Calculated properties

Task: estimate the r2SCAN+rVV10 result for Sr$_{6}$GaN (space group C2/m).
Answer: exfoliation energy per unit area 48.9 meV Å⁻², exfoliation energy E$_{exf}$ 317 meV per atom, density of states D(E$_{F}$) of the free-standing layer 0.67 per eV per atom, monolayer work function 2.84 eV and net magnetisation M of the isolated layer 0.67 μB per formula unit

Task: estimate the r2SCAN+rVV10 result for C$_{7}$H$_{6}$CuN$_{4}$ (space group Cmcm).
Answer: exfoliation energy per unit area 13.8 meV Å⁻², exfoliation energy E$_{exf}$ 25 meV per atom, monolayer ionization energy 5.00 eV and E$_{vac}$ − E$_{CBM}$ (monolayer) 3.24 eV